Calculations on trigonal MgYCuAs2 (P3m1) with vdW-DF2 yield an E_form of -0.82 eV per atom. Calculations on cubic KBaP (F-43m) with AFQMC yield an atomisation energy per atom of 2.903 eV per atom. With WC, we obtain for orthorhombic Ca2CdZnSe2S2 (Pmm2) (1/1 superlattice) (remark: doubtful: it includes the strain energy of another functional's geometry) an E_form of -1.18 eV per atom. With DFT (PBEsol), we obtain for monoclinic CrTi2HfC2N2 (Cm) (4/4 superlattice) a computed VBM–CBM gap of 0.00 eV. With WC, we obtain for bcc W a density of states within about 0.4 eV of the Fermi energy of 0.492 states/eV per atom, a Voigt–Reuss–Hill shear modulus of 159.3 GPa, an aggregate Young's modulus Y (VRH) of 412.4 GPa, an elastic constant C11 of 554.1 GPa, an elastic constant C12 of 223.5 GPa and an elastic constant C44 of 155.4 GPa. Experiment gives it a shear modulus of 152 GPa (single crystal, same in all crystal directions), a Young's modulus of 407 GPa (bcc, 298 K), a C11 of 501 GPa (bcc), a C12 of 203 GPa (cubic, single crystal, 298 K) and a C44 of 151.5 GPa (single crystal). Calculations on hexagonal Sc2Al (P6_3/mmc) with DFT (PBEsol) yield a volume per atom of 20.7 Å3/atom. With r2SCAN meta-GGA, we obtain for tetragonal Zr2Mn2Co2SnPb (P-4m2) (1/1 superlattice) (remark: not the ground state) a density of states within about 0.4 eV of the Fermi energy of 0.764 states/eV per atom, a spin polarization P close to the Fermi level of -68.56 % and a largest local magnetic moment (spin contribution) of 3.618 μ_B. With DFT-LDA, we obtain for orthorhombic Mn2FeIr2CoAlGa (Pmm2) (1/1 superlattice) a net spin moment of 0.88 μ_B/atom. Calculations on chalcopyrite CuGaSe2 (I-42d) with r2SCAN meta-GGA yield a me* of 0.08 mₑ. Calculations on tetragonal Gd2SbO2 (I4/mmm) with MACE-MPA-0 (machine-learned potential) yield a volume per atom of 20.4 Å3/atom. With SevenNet-0 (machine-learned potential), we obtain for tetragonal ScIr2Ge (I4/mmm) an E_form of -0.72 eV per atom. Calculations on monoclinic TaMoV2C2 (Pm) with r²SCAN+rVV10 yield a volume per atom of 11.9 Å3/atom.